Calculated properties

[PBE] cubic Li2BeH4 in Fd-3m, no. 227: total magnetic moment per atom = 0.00 Bohr magnetons per atom
[r2SCAN+rVV10] tetragonal NaCdAuO2 in I4mm, no. 107: enthalpy of formation = -1.01 eV/atom
[PBEsol] ThAu2In in Fm-3m: mass density = 13.91 g/cc, density of states at the Fermi energy = 0.51 per eV per atom
[HSE06] YAP (YAlO3): enthalpy of formation = -3.47 eV/atom [measured: formation enthalpy -1813.4 kJ/mol (perovskite, 298 K)]
[r2SCAN] orthorhombic Lu(OH)F2 in Pnma, no. 62: average volume per atom = 10.3 Å^3/atom
[r2SCAN+rVV10] monoclinic LiPb2O2Cl in Cm, no. 8: total magnetic moment per atom = 0.00 Bohr magnetons per atom
[HSE06] rhombohedral KCdP7 in R3, no. 146: theoretical minimum direct energy gap = 2.27 eV
[r2SCAN] hexagonal ZrCoSn in P-62m, no. 189: rigidity modulus = 78 GPa, elastic modulus = 197 GPa
[r2SCAN+D4] triclinic SbCl3F6 in P-1, no. 2: enthalpy of formation = -1.65 eV/atom
[r2SCANh] orthorhombic BaPdO2 in Cmcm, no. 63: theoretical bandgap = 2.00 eV
[r2SCAN] Rb2HfZr3O9 in P21/m: total magnetic moment per atom = 0.00 Bohr magnetons per atom
[r2SCAN] trigonal CsPd3Se3S in P3m1, no. 156: total magnetic moment per atom = 0.10 Bohr magnetons per atom
[r2SCAN] tetragonal MgCoSi in P4122, no. 91: average volume per atom = 13.4 Å^3/atom
[r2SCAN] tetragonal MgCo2NiC in P4/mmm, no. 123: bulk modulus K = 173 GPa
[PBE+U linear response] tetragonal Co2PtS3 in P-4m2, no. 115, transition: Néel: Curie-Weiss temperature from linear response = -555 K, linear-response magnon bandwidth W = 79 meV, spin-wave velocity (linear response) = 26.2 km/s
[HSE06] orthorhombic La2PtH4O2 in Fmmm, no. 69: theoretical minimum direct energy gap = 2.82 eV
[r2SCAN] tetragonal SrGa4 in I4/mmm, no. 139: mass density = 5.82 g/cc, cohesive energy = 3.11 eV/atom, density of states at the Fermi energy = 0.18 per eV per atom
[r2SCAN] tetragonal Mn2CoZn2 in I4/mmm, no. 139: average volume per atom = 13.3 Å^3/atom
[r2SCAN] triclinic BaAlSi5O2N7 in P1, no. 1: enthalpy of formation = -1.75 eV/atom
[r2SCAN] CaCu5-type LaCu5 in P6/mmm, element: H: average binding energy E_b of H in the voids of the host lattice = 0.18 eV/atom, volume increase of the H-filled structure relative to the unfilled host = 8.3 %, hydrogen uptake in atoms per formula unit = 3, energy above competing phases after full H insertion = 150 meV per atom, magnitude of ΔV per incorporated H atom = 2.6 Å3
[r2SCAN] rhombohedral VBN2 in R3m, no. 160: average volume per atom = 7.4 Å^3/atom
[r2SCAN] MgIrAs in P4/nmm: total magnetic moment per atom = 0.00 Bohr magnetons per atom
[r2SCAN] orthorhombic RbZnUTe3 in Cmcm, no. 63: average volume per atom = 36.8 Å^3/atom
[HSE06] triclinic Li4(PO4)F in P-1, no. 2: theoretical minimum direct energy gap = 8.14 eV